Crystal & Space group & Case & Functional & Result \\
\hline
Sr4PtO6 & R-3c & - & DFT-HSE06 & calculated bandgap energy 4.0 eV \\
pyrochlore lutetium pyrogermanate & Fd-3m, no. 227 & neutral V_O center, O-rich growth conditions & DFT-r2SCAN & formation energy 5.3 eV \\
BaGa2Se3S & Ama2, no. 40 & neutral V_Ga center & DFT-r2SCAN & M_tot(with vacancy) − M_tot(pristine) 1 Bohr magnetons \\
Nb3Cd & C2/m, no. 12 & - & DFT-r2SCAN & mean atomic volume 19 Å3/atom \\